Simulation summary

AM05 predicts that 6H-SiC [P6₃mc] has a total-energy difference E − E_P3m1 of -0.16 meV atom⁻¹.